Computed values

According to DFT-r2SCAN, the (0001) surface of TaNi3 (P63/mmc) (8.5 Å film) has a DOS within ~0.2 eV of EF of 0.641 states/eV per atom.
According to DFT-HSE06, a (0001) film of MoRu2 (about 13 Å thick, with Ni for the outermost Ru) has a DOS within ~0.2 eV of EF of 0.586 states/eV per atom.